## Al4PAs3 [P-43m, #215]
DFT-r2SCAN results
calculated direct band gap: 1.712 eV

## CoAgAl2 [P4/mmm]
DFT-PBE results
DOS within ~0.2 eV of EF: 0.308 states/eV per atom
average band velocity magnitude at EF: 6.859 10⁵ m/s
electron spin polarization in an energy window around EF: 14.38 %
largest single-site spin moment (m_max): 0.573 μB

## rutile (titania), +0.75% biaxial strain in the (001) plane
Buckingham (force field) results
remark: without LO-TO splitting
highest optical phonon frequency at Γ: 848 cm-1
observed: unstrained TiO2 (rutile, P42/mnm): highest zone-centre phonon 826 cm⁻¹ (Raman-active B2g mode)

## NiH2O2, atomically thin sheet
LDA+U results
electron effective mass m*: 0.67 m_0

## rock-salt lithium chloride [Fm-3m, #225], +2% biaxial strain in the (110) plane
DFT-PBEsol results
static k value: 13
observed: unstrained LiCl (Fm-3m): static permittivity 11.95

## Ruddlesden-Popper strontium orthotitanate [I4/mmm, #139], +2% uniaxial strain along [100], other dimensions held
DFT-r2SCAN results
mean nearest-neighbor separation: 2.120 Å
shortest O nearest-neighbour distance: 1.947 Å
distance from oxygen to the furthest atom in its first coordination sphere: 1.986 Å

## ZnMgTe2 [P3m1, #156]
revPBE results
cell volume per atom: 33 A^3/atom

## YSc4B2N7 [Cm, #8]
PET-OMat-S (machine-learned potential) results
remark: without LO-TO splitting
highest optical phonon frequency at Γ: 1401 cm-1

## Zr2PbSrO6 [I-42m, #121]
HSE06@PBE results
calculated direct band gap: 4.644 eV

## SnSi2 [I4/mmm, #139]
PET-OMAD-S (machine-learned potential) results
cell volume per atom: 19 A^3/atom

## V3BaO7 [Pmmn, #59]
PBE+U results
unit cell dimension a: 5.386 Å
cell length b: 10.62 Å
unit cell dimension c: 6.034 Å

## AlBSb2 [C2/m, #12]
rev-vdW-DF2 results
cell volume per atom: 24 A^3/atom